Simulation summary

[LAK on r2SCAN geometries] amorphous Ga-Zn oxide (Ga:Zn = 1:1), O atom (bonded to 1 Ga and 2 Zn; 3.65 Å from the defect) at interstitial H (charge +1; as a hydroxyl; nearest metals Zn at 2.3 Å, Ga at 2.6 Å, Ga at 2.6 Å, Zn at 2.6 Å and Zn at 2.7 Å) (remark: such values missed their lab check; a learned potential made the glass): C_Q(¹⁷O) = 4.61 MHz
[LAK on r2SCAN geometries] a-InGaO (In:Ga = 1:5), O atom (bonded to 1 In and 2 Ga; to 3 Ga without the defect; 3.51 Å from the defect) at interstitial H (charge -1; as H on metal; nearest metals Ga at 1.5 Å, Ga at 2.7 Å, Ga at 2.9 Å, In at 3.2 Å and Ga at 3.3 Å) (remark: such values missed their lab check; a learned potential made the glass; usually not the lowest form at this charge; includes a lasting rearrangement of the glass): C_Q(¹⁷O) = 6.02 MHz
[HSE06 on r2SCAN geometries] a-InGaO (In:Ga = 2:1), O atom (bonded to 2 In and 1 Ga; 3.21 Å from the defect) at interstitial H (charge -1; as a hydroxyl; nearest metals Ga at 2.3 Å, In at 2.4 Å, In at 2.5 Å, In at 2.7 Å and In at 2.8 Å) (remark: such values missed their lab check; a learned potential made the glass; it may ionize in a larger cell; metals trap two of the electrons, and in HSE06 such forms are almost never as stable as charge +1): C_Q(¹⁷O) = -3.65 MHz
[LAK on r2SCAN geometries] a-GaZnO (Ga:Zn = 2:1), O atom (bonded to 2 Ga and 1 Zn; 2.95 Å from the defect) at an O vacancy (charge 0; the missing O was bonded to 2 Ga and 1 Zn; nearest metals Ga at 1.5 Å, Ga at 1.6 Å, Zn at 3.3 Å, Ga at 3.3 Å and Ga at 3.5 Å) (remark: such values missed their lab check; a learned potential made the glass): C_Q(¹⁷O) = 3.56 MHz
[LAK on r2SCAN geometries] a-GaZnO (Ga:Zn = 5:1), O atom (bonded to 3 Ga; 2.43 Å from the defect) at interstitial H (charge +1; as a hydroxyl; nearest metals Ga at 2.4 Å, Ga at 2.4 Å, Ga at 2.8 Å, Ga at 3.0 Å and Ga at 3.1 Å) (remark: such values missed their lab check; a learned potential made the glass): C_Q(¹⁷O) = 4.04 MHz
[LAK on r2SCAN geometries] non-crystalline In–Ga–Zn oxide with [In]:[Ga]:[Zn] = 1:4:1, O atom (bonded to 2 In and 1 Ga at 1.89 to 2.12 Å), no defects, quench #3 (remark: such values missed their lab check; a learned potential made the glass): C_Q(¹⁷O) = 4.13 MHz
[HSE06 on r2SCAN geometries] a-InGaO (In:Ga = 1:2), O atom (bonded to 3 In and 1 Ga; 3.69 Å from the defect) at interstitial H (charge -1; as H on metal; nearest metals In at 1.7 Å, In at 2.3 Å, Ga at 3.0 Å, In at 3.1 Å and Ga at 3.1 Å) (remark: such values missed their lab check; a learned potential made the glass; usually not the lowest form at this charge): C_Q(¹⁷O) = -2.60 MHz